Calculated properties

RPA@r2SCAN predicts that RbLiHgSe2 [I-4m2] (remark: doubtful: it includes the strain energy of another functional's geometry) has a formation enthalpy of -1.0 eV/atom.